DFT results

GGA-PBEsol predicts that Ti3La4O12 (R-3) (under biaxial strain of -0.8% in the (0001) plane) has a ΔE vs. the undeformed cell of 1.826 meV atom⁻¹ and an average in-plane stress (tensile positive) of -2.783 GPa.

MACE-MPA-0 (machine-learned potential) gives MoB (I4_1/amd) (uniaxial strain ∥ [001]: -4.5%) a ΔE vs. the undeformed cell of 27.72 meV atom⁻¹ and a uniaxial normal stress (compression negative) of -19.34 GPa.

SevenNet-l3i5 (machine-learned potential) gives Mn6BGe2 (P-62m) (uniaxial strain ∥ [11-20]: +1%) a ΔE vs. the undeformed cell of 0.339 meV atom⁻¹ and a uniaxial normal stress (compression negative) of 0.925 GPa.

r²SCAN predicts that Al2In3N2P3 (R3m) (under biaxial strain of -3% in the (0001) plane) has a ΔE vs. the undeformed cell of 23.05 meV atom⁻¹ and an average in-plane stress (tensile positive) of -6.500 GPa.

SevenNet-l3i5 (machine-learned potential) predicts that β-W (+2% [111] uniaxial strain, lateral dimensions fixed) has a ΔE vs. the undeformed cell of 7.946 meV atom⁻¹ and a uniaxial normal stress (compression negative) of 7.595 GPa.

GGA-PBEsol gives SnHgAg2STe3 (Cm) (under biaxial strain of +0.8% in the (010) plane) a ΔE vs. the undeformed cell of 0.789 meV atom⁻¹ and an average in-plane stress (tensile positive) of 0.531 GPa.

PET-MAD-S 1.6 (machine-learned potential) gives ordered Hf0.125Ti0.875O2 (P1) (uniaxial strain ∥ [001]: +2%) a ΔE vs. the undeformed cell of 2.164 meV atom⁻¹ and a uniaxial normal stress (compression negative) of 3.283 GPa.

EAM (force field) gives Heusler AlCo2Ta (under biaxial strain of -0.5% in the (001) plane) a ΔE vs. the undeformed cell of -0.062 meV atom⁻¹ and an average in-plane stress (tensile positive) of 0.180 GPa.

GGA-PBEsol gives SnCdAg2Te4 (I-42m) (+2% [001] uniaxial strain, lateral dimensions fixed) a ΔE vs. the undeformed cell of 2.075 meV atom⁻¹ and a uniaxial normal stress (compression negative) of 1.065 GPa.

GGA-PBEsol gives Zn3Hf5 (P4/mmm) (under biaxial strain of -1% in the (001) plane) (remark: doubtful) a ΔE vs. the undeformed cell of 1.218 meV atom⁻¹.

PET-OMat-S (machine-learned potential) gives Hf2Ti2IrCu (P4/mmm) (-3.6% biaxial strain in the (001) plane, other dimensions held) a ΔE vs. the undeformed cell of 46.17 meV atom⁻¹ and an average in-plane stress (tensile positive) of -13.07 GPa.

CHGNet 0.3.0 (machine-learned potential) predicts that V2WN3 (P3) (-1% biaxial strain in the (0001) plane) has a ΔE vs. the undeformed cell of 3.866 meV atom⁻¹ and an average in-plane stress (tensile positive) of -2.908 GPa.

rev-vdW-DF2 gives GeSb6S10 (R-3m) (under biaxial strain of +3% in the (0001) plane) a ΔE vs. the undeformed cell of 13.31 meV atom⁻¹ and an average in-plane stress (tensile positive) of 2.942 GPa.

SevenNet-l3i5 (machine-learned potential) predicts that GaCo3 (Pm-3m) (under biaxial strain of -2% in the (001) plane) has a ΔE vs. the undeformed cell of 3.404 meV atom⁻¹ and an average in-plane stress (tensile positive) of -2.638 GPa.

SevenNet-l3i5 (machine-learned potential) gives PdMn3Ti4 (P4/mmm) (uniaxial strain ∥ [110]: +0.8%) a ΔE vs. the undeformed cell of 0.394 meV atom⁻¹ and a uniaxial normal stress (compression negative) of 1.152 GPa.

GGA-PBEsol predicts that AgPt4Sr2Sb3 (P-4m2) (uniaxial strain ∥ [001]: -4.5%) (remark: doubtful) has a ΔE vs. the undeformed cell of 8.145 meV atom⁻¹.

GGA-PBEsol predicts that AlIn3N3As (Pm) (under biaxial strain of -2.4% in the (100) plane) has a ΔE vs. the undeformed cell of 14.00 meV atom⁻¹.

r2SCAN+SOC gives rhombohedral NiLaO3 (uniaxial strain ∥ [1-100]: +2.4%) a ΔE vs. the undeformed cell of 2.851 meV atom⁻¹ and a uniaxial normal stress (compression negative) of 4.183 GPa.

GFN1-xTB (tight binding) predicts that Sn (Cmcm) (under biaxial strain of +1.5% in the (001) plane) has a ΔE vs. the undeformed cell of 3.885 meV atom⁻¹ and an average in-plane stress (tensile positive) of 1.075 GPa.

GGA-PBEsol gives La4N2O3 (C2/m) (under biaxial strain of +0.8% in the (001) plane) a ΔE vs. the undeformed cell of 1.004 meV atom⁻¹ and an average in-plane stress (tensile positive) of 1.110 GPa.

MACE-MPA-0 (machine-learned potential) gives hexagonal Re2U (uniaxial strain ∥ [0001]: +3%) a ΔE vs. the undeformed cell of 9.808 meV atom⁻¹ and a uniaxial normal stress (compression negative) of 5.389 GPa.

PET-OMAD-S (machine-learned potential) predicts that Mo4Cu3 (Fmmm) (+1.2% uniaxial strain along [001]) has a ΔE vs. the undeformed cell of 1.154 meV atom⁻¹ and a uniaxial normal stress (compression negative) of 2.227 GPa.

r²SCAN gives ZrO2 (P4_2/nmc) (+0.75% [100]/[001] shear strain) a ΔE vs. the undeformed cell of 0.065 meV atom⁻¹ and a τ of 0.223 GPa.

MACE-MPA-0 (machine-learned potential) gives IrCo5 (P4/mmm) (under biaxial strain of -1.5% in the (001) plane) a ΔE vs. the undeformed cell of 4.885 meV atom⁻¹ and an average in-plane stress (tensile positive) of -4.722 GPa.

rigid-ion Morse (force field) predicts that Mg14Si5O24 (Pbam) (under biaxial strain of +1% in the (001) plane) has a ΔE vs. the undeformed cell of 1.834 meV atom⁻¹ and an average in-plane stress (tensile positive) of 2.873 GPa.

PET-MAD-S 1.6 (machine-learned potential) predicts that SnZnP14 (Pnma) (uniaxial strain ∥ [010]: +1.5%) has a ΔE vs. the undeformed cell of 2.058 meV atom⁻¹ and a uniaxial normal stress (compression negative) of 2.125 GPa.

PET-OMAD-S (machine-learned potential) gives CuPt7 (Fm-3m) (uniaxial strain ∥ [111]: -2%) a ΔE vs. the undeformed cell of 4.504 meV atom⁻¹ and a uniaxial normal stress (compression negative) of -5.015 GPa.

Stillinger-Weber (force field) gives Hg2Cd4SeSTe4 (C222) (under biaxial strain of -0.5% in the (001) plane) a ΔE vs. the undeformed cell of 0.341 meV atom⁻¹ and an average in-plane stress (tensile positive) of -0.352 GPa.

MACE-MPA-0 (machine-learned potential) predicts that Ag3ScAs2O8 (C2/m) (under biaxial strain of +1.6% in the (100) plane) has a ΔE vs. the undeformed cell of 2.312 meV atom⁻¹ and an average in-plane stress (tensile positive) of 1.606 GPa.

PET-MAD-S 1.6 (machine-learned potential) predicts that Pd3PtP (C2/m) (under biaxial strain of +2% in the (001) plane) has a ΔE vs. the undeformed cell of 10.22 meV atom⁻¹ and an average in-plane stress (tensile positive) of 5.202 GPa.

SevenNet-0 (machine-learned potential) gives Sr2FeNbO6 (C2/m) (+2.4% uniaxial strain along [010]) (remark: not the ground state) a ΔE vs. the undeformed cell of 4.227 meV atom⁻¹ and a uniaxial normal stress (compression negative) of 4.378 GPa.

SCAN+rVV10 predicts that ZrS3 (P2_1/m) (+6.75% [001]/[010] shear strain) has a ΔE vs. the undeformed cell of 5.189 meV atom⁻¹ and a τ of 1.181 GPa.